Crystal; Space group; System; Theory; Remark; γ_surf [J m⁻²]; lab value
TaTiO4 (010) surface; Cmmm, #65; 6.8 Å thick film; SevenNet-0 (machine-learned potential); -; 0.51; -
cinnabar mercury(II) telluride (10-10) surface; P3_121, #152; 13.7 Å thick film; DFT-PBE; -; 0.14; -
ordered Cd0.25Zn0.75O (11-20) surface; P3m1, #156; 4.9 Å thick film; DFT-r2SCAN; doubtful: it includes the strain energy of another functional's geometry; 1.02; -
ordered Si0.5Ge0.5O2 (100) surface; P2_1, #4; 4.3 Å thick film; rigid-ion Morse (force field); -; 1.13; -
disilicon dinitride oxide (110) surface; Cmc2_1, #36; 14.0 Å thick film; MACE-MPA-0 (machine-learned potential); -; 1.80; -
LaAsO3 (001) surface; P2_1/m, #11; 12.1 Å thick film; DFT-PBEsol; doubtful: it includes the strain energy of another functional's geometry; 0.57; -
Sn2CGe (11-20) surface; R3m, #160; 7.7 Å thick film; DFT (LDA); -; 0.73; -
potassium iodide (001) surface; Fm-3m, #225; 14.4 Å thick film; PW91; doubtful: it includes the strain energy of another functional's geometry; 0.08; surface energy = 0.139 J/m² ((001) face, extrapolated to 0 K, cleavage or contact angle)
zinc-blende CdSe; F-43m; (110) surface, 8.7 Å film; PET-MAD-S 1.6 (machine-learned potential); -; 0.35; -
WSiC2 (11-20) surface; P6_3mc, #186; 6.2 Å thick film; DFT-PBE; -; 1.94; -
lithium zinc antimonide (11-20) surface; P6_3mc, #186; 4.3 Å thick film; DFT (LDA); -; 0.66; -
MgCdZn2S4; Cm; (010) surface, 7.8 Å film; DFT-PBEsol; -; 0.45; -